Computed values

| Formula | Symmetry | System | Functional | Remark | Effective mass of electrons [m_e] |
|---|---|---|---|---|---|
| ordered Al1.5Ga0.5Se3 | Cm | +1.5% (001) biaxial strain | LDA | doubtful | 0.27 |
| Sb2SeS2 | - | sheet, -1.5% biaxial strain in its plane | PBEsol | - | 0.19 |